Calculated properties

Formula; Symmetry; System; Functional; Result
CoNiCu₃; I4mm; (110) surface, 3.5 Å slab; PBEsol+DMFT; "largest lasting moment of a d shell in the paramagnet 1.652 μB; largest instantaneous moment of a d shell 1.867 μB"
Hf₃Zr₂Ti₂N₇; C2/m; Fe incorporated on the Ti sublattice (FeTi), with 16.7% iron; PBEsol+DMFT; "largest lasting moment of a d shell in the paramagnet 2.683 μB; largest instantaneous moment of a d shell 2.823 μB"
Ru₄CoAl₅; P4/mmm; -; PBEsol+DMFT; "largest lasting moment of a d shell in the paramagnet 0.150 μB; largest instantaneous moment of a d shell 1.399 μB; mass enhancement of the quasiparticles 1.228"
MgRh₂In; Fm3̄m; Pt incorporated on the Rh sublattice (PtRh), 1 out of 16; PBEsol+DMFT; "largest lasting moment of a d shell in the paramagnet 0.064 μB; largest instantaneous moment of a d shell 1.086 μB"
tetragonal SrCuO₂; -; Ir incorporated on the Sr sublattice (IrSr), 1 out of 8; PBEsol+DMFT; "largest lasting moment of a d shell in the paramagnet 0.047 μB; largest instantaneous moment of a d shell 0.579 μB"
CrPt₅; P4/mmm; (110) surface, 7.7 Å slab; PBEsol+DMFT; "largest lasting moment of a d shell in the paramagnet 4.438 μB; largest instantaneous moment of a d shell 4.511 μB"
CaCu₂O₃; Pmmn; -; PBEsol+DMFT; "largest lasting moment of a d shell in the paramagnet 0.819 μB; largest instantaneous moment of a d shell 0.929 μB"
Sr2FeNiO6; Fm-3m; neutral O vacancy, 40-atom cell; PBEsol+DMFT; "largest lasting moment of a d shell in the paramagnet 3.285 μB; largest instantaneous moment of a d shell 3.509 μB"